| Formula | Space group | Functional | Result |
|---|---|---|---|
| MnRu<sub>4</sub>Al<sub>3</sub> | Pmmm, no. 47 | r2SCAN | Im ε<sub>inter</sub> at ħω = 0.5 eV 63; Im ε<sub>inter</sub> at ħω = 0.75 eV 39; Im ε<sub>inter</sub> at ħω = 1 eV 44; Im ε<sub>inter</sub> at ħω = 1.25 eV 34; Im ε<sub>inter</sub> at ħω = 1.5 eV 19; Im ε<sub>inter</sub> at ħω = 2 eV 12 |
| YCo2AlC | Cmcm | r2SCAN | Im ε<sub>inter</sub> at ħω = 0.5 eV 46; Im ε<sub>inter</sub> at ħω = 0.75 eV 32; Im ε<sub>inter</sub> at ħω = 1 eV 26; Im ε<sub>inter</sub> at ħω = 1.25 eV 23; Im ε<sub>inter</sub> at ħω = 1.5 eV 20; Im ε<sub>inter</sub> at ħω = 2 eV 19 |
| Sc<sub>5</sub>Mg<sub>2</sub>NiPd<sub>2</sub> | P4/mbm, no. 127 | r2SCAN | Im ε<sub>inter</sub> at ħω = 0.5 eV 88; Im ε<sub>inter</sub> at ħω = 0.75 eV 50; Im ε<sub>inter</sub> at ħω = 1 eV 33; Im ε<sub>inter</sub> at ħω = 1.25 eV 23; Im ε<sub>inter</sub> at ħω = 1.5 eV 21; Im ε<sub>inter</sub> at ħω = 2 eV 17 |
| Sc<sub>3</sub>Au<sub>2</sub>Ga<sub>3</sub> | Cmcm, no. 63 | r2SCAN | Im ε<sub>inter</sub> at ħω = 0.5 eV 60; Im ε<sub>inter</sub> at ħω = 0.75 eV 57; Im ε<sub>inter</sub> at ħω = 1 eV 41; Im ε<sub>inter</sub> at ħω = 1.25 eV 29; Im ε<sub>inter</sub> at ħω = 1.5 eV 20; Im ε<sub>inter</sub> at ħω = 2 eV 15 |
| Y<sub>4</sub>Mg<sub>3</sub>Ru | P4/mmm, no. 123 | r2SCAN | Im ε<sub>inter</sub> at ħω = 3 eV 11; Im ε<sub>inter</sub> at ħω = 5 eV 5.4 |
| Ni<sub>2</sub>PdBi<sub>4</sub> | C2/m, no. 12 | r2SCAN | Im ε<sub>inter</sub> at ħω = 0.5 eV 106; Im ε<sub>inter</sub> at ħω = 0.75 eV 65; Im ε<sub>inter</sub> at ħω = 1 eV 49; Im ε<sub>inter</sub> at ħω = 1.25 eV 37; Im ε<sub>inter</sub> at ħω = 1.5 eV 27; Im ε<sub>inter</sub> at ħω = 2 eV 20 |
| Cu<sub>6</sub>Au<sub>2</sub>Ge | P2/m, no. 10 | r2SCAN | Im ε<sub>inter</sub> at ħω = 3 eV 8.8; Im ε<sub>inter</sub> at ħω = 5 eV 5.7 |
| Ba2Ag2In | C2/m | r2SCAN | Im ε<sub>inter</sub> at ħω = 3 eV 6.2; Im ε<sub>inter</sub> at ħω = 5 eV 3.3 |
| TbNiB<sub>4</sub> | I4/mmm, no. 139 | r2SCAN | Im ε<sub>inter</sub> at ħω = 0.5 eV 46; Im ε<sub>inter</sub> at ħω = 0.75 eV 40; Im ε<sub>inter</sub> at ħω = 1 eV 22; Im ε<sub>inter</sub> at ħω = 1.25 eV 22; Im ε<sub>inter</sub> at ħω = 1.5 eV 21; Im ε<sub>inter</sub> at ħω = 2 eV 16 |
| LaRuGe<sub>2</sub>Si | I4mm, no. 107 | r2SCAN | Im ε<sub>inter</sub> at ħω = 0.5 eV 14; Im ε<sub>inter</sub> at ħω = 0.75 eV 18; Im ε<sub>inter</sub> at ħω = 1 eV 32; Im ε<sub>inter</sub> at ħω = 1.25 eV 27; Im ε<sub>inter</sub> at ħω = 1.5 eV 33; Im ε<sub>inter</sub> at ħω = 2 eV 24 |
| Ca<sub>4</sub>Pd<sub>2</sub>Au<sub>3</sub> | P-3m1, no. 164 | r2SCAN | Im ε<sub>inter</sub> at ħω = 3 eV 5.6; Im ε<sub>inter</sub> at ħω = 5 eV 5.2 |
| NaHoPd<sub>6</sub>O<sub>8</sub> | Pm-3, no. 200 | r2SCAN | Im ε<sub>inter</sub> at ħω = 0.5 eV 14; Im ε<sub>inter</sub> at ħω = 0.75 eV 7.0; Im ε<sub>inter</sub> at ħω = 1 eV 6.9; Im ε<sub>inter</sub> at ħω = 1.25 eV 14; Im ε<sub>inter</sub> at ħω = 1.5 eV 11; Im ε<sub>inter</sub> at ħω = 2 eV 11 |
| Mg<sub>2</sub>Pt<sub>3</sub>Ge<sub>2</sub> | R3m, no. 160 | r2SCAN | Im ε<sub>inter</sub> at ħω = 3 eV 11; Im ε<sub>inter</sub> at ħω = 5 eV 7.8 |
| Mg<sub>3</sub>Pt<sub>4</sub>Ga | I4/mmm, no. 139 | r2SCAN | Im ε<sub>inter</sub> at ħω = 3 eV 13; Im ε<sub>inter</sub> at ħω = 5 eV 6.1 |
| TiTaMo<sub>4</sub> | Cmmm, no. 65 | r2SCAN | Im ε<sub>inter</sub> at ħω = 0.5 eV 50; Im ε<sub>inter</sub> at ħω = 0.75 eV 42; Im ε<sub>inter</sub> at ħω = 1 eV 39; Im ε<sub>inter</sub> at ħω = 1.25 eV 40; Im ε<sub>inter</sub> at ħω = 1.5 eV 33; Im ε<sub>inter</sub> at ħω = 2 eV 27 |
| Y<sub>5</sub>SiBi<sub>4</sub> | I4/m, no. 87 | r2SCAN+rVV10 | Im ε<sub>inter</sub> at ħω = 3 eV 11; Im ε<sub>inter</sub> at ħω = 5 eV 9.2 |
| SrSbAs | P2<sub>1</sub>/m, no. 11 | r2SCAN+rVV10 | Im ε<sub>inter</sub> at ħω = 0.5 eV 40; Im ε<sub>inter</sub> at ħω = 0.75 eV 23; Im ε<sub>inter</sub> at ħω = 1 eV 21; Im ε<sub>inter</sub> at ħω = 1.25 eV 19; Im ε<sub>inter</sub> at ħω = 1.5 eV 25; Im ε<sub>inter</sub> at ħω = 2 eV 13 |
| La3Ni4 | Cmcm | r2SCAN | Im ε<sub>inter</sub> at ħω = 0.5 eV 66; Im ε<sub>inter</sub> at ħω = 0.75 eV 50; Im ε<sub>inter</sub> at ħω = 1 eV 39; Im ε<sub>inter</sub> at ħω = 1.25 eV 28; Im ε<sub>inter</sub> at ħω = 1.5 eV 27; Im ε<sub>inter</sub> at ħω = 2 eV 24 |
| Mg<sub>8</sub>RuIr<sub>2</sub> | Immm, no. 71 | r2SCAN | Im ε<sub>inter</sub> at ħω = 0.5 eV 58; Im ε<sub>inter</sub> at ħω = 0.75 eV 43; Im ε<sub>inter</sub> at ħω = 1 eV 28; Im ε<sub>inter</sub> at ħω = 1.25 eV 23; Im ε<sub>inter</sub> at ħω = 1.5 eV 23; Im ε<sub>inter</sub> at ħω = 2 eV 22 |
| ScAg<sub>3</sub> | Pmmn, no. 59 | r2SCAN | Im ε<sub>inter</sub> at ħω = 0.5 eV 73; Im ε<sub>inter</sub> at ħω = 0.75 eV 37; Im ε<sub>inter</sub> at ħω = 1 eV 23; Im ε<sub>inter</sub> at ħω = 1.25 eV 18; Im ε<sub>inter</sub> at ħω = 1.5 eV 14; Im ε<sub>inter</sub> at ħω = 2 eV 14 |
| NiRh<sub>4</sub>Al<sub>5</sub> | P4/mmm, no. 123 | r2SCAN | Im ε<sub>inter</sub> at ħω = 0.5 eV 28; Im ε<sub>inter</sub> at ħω = 0.75 eV 42; Im ε<sub>inter</sub> at ħω = 1 eV 27; Im ε<sub>inter</sub> at ħω = 1.25 eV 21; Im ε<sub>inter</sub> at ħω = 1.5 eV 18; Im ε<sub>inter</sub> at ħω = 2 eV 13 |
| ScB<sub>2</sub>C | Pbam, no. 55 | r2SCAN | Im ε<sub>inter</sub> at ħω = 0.5 eV 31; Im ε<sub>inter</sub> at ħω = 0.75 eV 23; Im ε<sub>inter</sub> at ħω = 1 eV 15; Im ε<sub>inter</sub> at ħω = 1.25 eV 13; Im ε<sub>inter</sub> at ħω = 1.5 eV 12; Im ε<sub>inter</sub> at ħω = 2 eV 8.6 |
| V4Mn3Ga | Pmmm | r2SCAN | Im ε<sub>inter</sub> at ħω = 0.5 eV 61; Im ε<sub>inter</sub> at ħω = 0.75 eV 38; Im ε<sub>inter</sub> at ħω = 1 eV 28; Im ε<sub>inter</sub> at ħω = 1.25 eV 22; Im ε<sub>inter</sub> at ħω = 1.5 eV 18; Im ε<sub>inter</sub> at ħω = 2 eV 18 |
| Hf<sub>5</sub>Cu<sub>3</sub> | P4/mmm, no. 123 | r2SCAN | Im ε<sub>inter</sub> at ħω = 0.5 eV 74; Im ε<sub>inter</sub> at ħω = 0.75 eV 49; Im ε<sub>inter</sub> at ħω = 1 eV 37; Im ε<sub>inter</sub> at ħω = 1.25 eV 27; Im ε<sub>inter</sub> at ħω = 1.5 eV 23; Im ε<sub>inter</sub> at ħω = 2 eV 15 |
| Ir<sub>3</sub>Sn<sub>7</sub> | Im-3m, no. 229 | r2SCAN | Im ε<sub>inter</sub> at ħω = 0.5 eV 16; Im ε<sub>inter</sub> at ħω = 0.75 eV 14; Im ε<sub>inter</sub> at ħω = 1 eV 21; Im ε<sub>inter</sub> at ħω = 1.25 eV 28; Im ε<sub>inter</sub> at ħω = 1.5 eV 24; Im ε<sub>inter</sub> at ħω = 2 eV 20 |
| Pu(BH<sub>4</sub>)<sub>2</sub> | R-3m, no. 166 | r2SCAN | Im ε<sub>inter</sub> at ħω = 0.5 eV 7.6; Im ε<sub>inter</sub> at ħω = 0.75 eV 5.8; Im ε<sub>inter</sub> at ħω = 1 eV 6.9; Im ε<sub>inter</sub> at ħω = 1.25 eV 5.0; Im ε<sub>inter</sub> at ħω = 1.5 eV 3.9; Im ε<sub>inter</sub> at ħω = 2 eV 1.7 |
| ScMgIr<sub>2</sub>Ga<sub>2</sub> | P-3m1, no. 164 | r2SCAN | Im ε<sub>inter</sub> at ħω = 0.5 eV 20; Im ε<sub>inter</sub> at ħω = 0.75 eV 31; Im ε<sub>inter</sub> at ħω = 1 eV 30; Im ε<sub>inter</sub> at ħω = 1.25 eV 34; Im ε<sub>inter</sub> at ħω = 1.5 eV 35; Im ε<sub>inter</sub> at ħω = 2 eV 23 |
| Ag<sub>9</sub>Au<sub>2</sub>Sb | P4/mmm, no. 123 | r2SCAN | Im ε<sub>inter</sub> at ħω = 3 eV 7.0; Im ε<sub>inter</sub> at ħω = 5 eV 3.8 |
| SrAg<sub>2</sub>Zn<sub>10</sub> | Fmmm, no. 69 | r2SCAN | Im ε<sub>inter</sub> at ħω = 3 eV 9.4; Im ε<sub>inter</sub> at ħω = 5 eV 3.4 |
| Mg6IrBi2 | Immm | r2SCAN+rVV10 | Im ε<sub>inter</sub> at ħω = 3 eV 15; Im ε<sub>inter</sub> at ħω = 5 eV 6.4 |
| Sc<sub>6</sub>AuAs<sub>2</sub>Se<sub>3</sub> | C2/m, no. 12 | r2SCAN | Im ε<sub>inter</sub> at ħω = 0.5 eV 49; Im ε<sub>inter</sub> at ħω = 0.75 eV 32; Im ε<sub>inter</sub> at ħω = 1 eV 22; Im ε<sub>inter</sub> at ħω = 1.25 eV 15; Im ε<sub>inter</sub> at ħω = 1.5 eV 9.9; Im ε<sub>inter</sub> at ħω = 2 eV 6.6 |
| NiPd2Bi4 | C2/m | r2SCAN | Im ε<sub>inter</sub> at ħω = 0.5 eV 109; Im ε<sub>inter</sub> at ħω = 0.75 eV 81; Im ε<sub>inter</sub> at ħω = 1 eV 54; Im ε<sub>inter</sub> at ħω = 1.25 eV 38; Im ε<sub>inter</sub> at ħω = 1.5 eV 32; Im ε<sub>inter</sub> at ħω = 2 eV 21 |